Calculated properties

r2SCAN meta-GGA predicts that Zn₂InCr₃S₈ in R3̄m, No. 166 has a largest local spin moment inside an integration sphere of 2.77 μB.

r2SCAN+rVV10 predicts that RbNa₄Br₅ in C2/m, No. 12 has an average net Bader charge per Rb atom of 0.81 e, an average net Bader charge per Na atom of 0.88 e and an average net Bader charge per Br atom of -0.86 e.

r2SCAN meta-GGA gives NaV₂O₆H in C2/c, No. 15 an energy above the ground-state hull of 56 meV/atom, an energy of cohesion of 5.21 eV/atom and a mass density of 2.63 g/cm3.

r2SCAN+rVV10 predicts that 3R-tantalum carbosulfide has a 450 nm reflectance of 33 %, a 550 nm reflectance of 27 %, a 633 nm reflectance of 22 % and a 650 nm reflectance of 24 %.